Computed values

At the PBE+D3(BJ) level, ordered InSe0.5S0.5 (space group Cm, #8) shows an energy relative to the P21/m order of 0.004 meV/atom. According to PBE+D3(BJ), ordered SnS1.5Se0.5 (space group P2/m, #10) has an energy relative to the P21/m order of 0.989 meV/atom.